Calculated properties

InAs (indium arsenide) [F4̄3m], in compression along [110], other stresses relaxed; DFT (r2SCAN); relative volume change at 0.8% compressive strain: -0.4 %; relative volume change at 2% compressive strain: -0.9 %; relative volume change at 4% compressive strain: -1.9 %; relative volume change at 6% compressive strain: -3.0 %; relative volume change at 8% compressive strain: -4.1 %; relative volume change at 10% compressive strain: -5.2 %
β-ZrF4(100) with one added ZrF4 unit, added Zr atom (originally bonded to 6 F) carrying 4 CH3COO (the surface has 4 F fewer), 1.54 nm² cell; r2SCAN+rVV10 (remark: a state may be metastable); Bader charge on Zr: 2.81 e; Σq_Bader over the ligands: -2.56 e; displacement of the Zr atom away from the surface: 0.07 Å; shortest Zr-surface bond distance, d_min: 2.02 Å; residual coordination number of the Zr atom to the surface: 3
amorphous Ga-Zn oxide (Ga:Zn = 2:1), O atom (bonded to 2 Ga and 1 Zn; 3.40 Å from the defect) at interstitial H (charge +1; as a hydroxyl; nearest metals Zn at 2.4 Å, Ga at 2.4 Å, Ga at 2.6 Å, Zn at 2.6 Å and Ga at 2.8 Å); HSE06 on r2SCAN geometries (remark: such values missed their lab check; a learned potential made the glass; includes a lasting rearrangement of the glass); ¹⁷O C_Q: 5.22 MHz
a-GaZnO (Ga:Zn = 1:1), O atom (neighbours Ga at 1.86 Å (which has 4 O), Ga at 1.89 Å (4 O), Zn at 1.96 Å (4 O); 3.16 Å from the defect) at an O vacancy (charge +2; the missing O was bonded to 2 Ga and 1 Zn; nearest metals Zn at 2.7 Å, Ga at 2.7 Å, Ga at 3.1 Å, Zn at 3.7 Å and Ga at 3.8 Å), 1 eV broadening, energy scale calibrated to ZnO's measured peak; LAK with a full core hole on r2SCAN geometries (remark: such values missed their lab check; a learned potential made the glass); O K-edge XANES onset energy at σ = 0.25 Mb: 532.21 eV; O K-edge XAS centroid (528–548 eV): 538.36 eV; O K-edge XAS peak position (1st of 4 peaks): 533.7 eV; absorption peak position E_peak at the O K edge (peak 2 of 4): 535.5 eV; O K-edge XAS peak energy E_peak (3rd of 4): 540.2 eV; location of the 4th of 4 maxima in the O K-edge absorption cross-section: 542.8 eV
unsupported (100) slab of rutile SnO₂ (space group P42/mnm) containing 6 cation layers, 2×1 cell, with 3 HF taken up on each face per 30 Å² cell; LDA on r2SCAN+rVV10 geometries (remark: not checked against measurements; some molecules are loosely bound and turn easily; sensitive to the arrangement of H); magnitude of the vacuum-level offset between the two faces: 0.00 eV
amorphous HfO₂ bearing 6.7 fluorine atoms per square nanometer, surface F atom (bonded to Hf, and to Mo of the adsorbate; 2.0 Å below the adsorbate-free surface's top heavy atom) beside intact adsorbed MoO2Cl2, coverage 0.84 per nm²; r2SCAN+rVV10 (remark: one small patch, and a learned potential made the glass; the surface is metastable, as it has a lower form; at best metastable, as a reacted form is lower); F-Hf bond distance: 2.12 Å; r(F_surf–Mo_ads): 2.18 Å
Zr [P6₃/mmc], Os diffusion via vacancies, on Zr's site, paired with a vacancy of Zr; RPBE on r2SCAN geometries (remark: the same calculation in r2SCAN missed its lab check on differences between solutes); Q with thermal equilibrium vacancies: 2.78 eV; Q at fixed vacancy concentration: 0.73 eV
one adsorbed hafnium atom at a step with a triangular microfacet (B type) on the (111) surface of palladium; transition-state theory on r2SCAN+rVV10 with PBEsol's prefactor (remark: this method missed its lab check on barriers; the adatom is metastable, as it's lower once it enters or rearranges the surface; the slab's magnetism may be an artefact; the prefactor is assumed, and may be tenfold off; only a scale, as the barrier is under 3 kT); interlayer mass-transport rate per path, exchange mechanism, downward, at 250 °C: 2.2e+11 s⁻¹; interlayer mass-transport rate per path, exchange mechanism, downward, at 400 °C: 3.7e+11 s⁻¹
Se-site Si in free-standing 1T-ZrSe₂ single layer; rev-vdW-DF2 (remark: depends on the cell's size; a carrier spreads over the cell; such values missed their lab check); trap level E_t − E_v (0/2-): 0.72 eV; trap depth E_c − E_t (0/2-): -0.26 eV; absolute (0/-2) transition level (vacuum level = 0): -5.04 eV
Cu [Fm3̄m], freestanding 1.14-nm-thick (110)-oriented thin film, 9 atomic layers, with 5.5 Cl atoms/nm² adsorbed in an ordered layer on the top face, 300 K, current along [1-10]; RPBE on rescaled r2SCAN geometries (remark: not checked against measurements); ballistic conductance per width G/W at -0.2 eV relative to the Fermi level: 10.7 G₀/nm; ballistic conductance per width G/W at -0.1 eV relative to the Fermi level: 12.3 G₀/nm; ballistic conductance per width G/W at +0.1 eV relative to the Fermi level: 11.5 G₀/nm; ballistic conductance per width G/W at +0.2 eV relative to the Fermi level: 10.9 G₀/nm
clean AlN(101̄0) surface, ordered monolayer of the phosphonic acid C10H6F17O3P (R-PO(OH)2 → RPO3H* + H*, R = 1H,1H,2H,2H-perfluorodecyl, H* on a surface anion), 3.24 molecules per nm², 1 per cell; optB88-vdW on rev-vdW-DF2 geometries (remark: this kind of calculation missed its lab check; such changes were mostly too negative; protons moved, so the layer isn't quite the equation's product); coating-induced vacuum level shift without band bending: 2.67 eV
unmodified cobalt (0001), ordered monolayer of the carboxylic acid C12H24O3 (R-COOH → RCOO* + ½ H2, R = 11-hydroxyundecyl), 3.81 molecules per nm², 1 per cell; BEEF-vdW on rev-vdW-DF2 geometries (remark: this kind of calculation missed its lab check; such changes were mostly too negative); WF shift vs. uncoated substrate: -2.25 eV